crystal; symmetry; theory; result
Ce3Pb5Sn2; Cmmm, No. 65; r2SCAN meta-GGA; formation energy -0.58 eV per atom
SrUSn2S6; R3; r²SCAN+rVV10; electron mass (in the ab plane) 38 m_e